{"compound": "orthorhombic barium magnesium lanthanum oxide BaMgLa2O5", "space_group": "Immm, no. 71", "system": "strontium substitutional on barium (SrBa), 1 in 5", "method": "HSE06", "calculated largest energy gap near the Fermi level [eV]": 4.467, "calculated energy separation between the highest filled and lowest empty states [eV]": 4.467}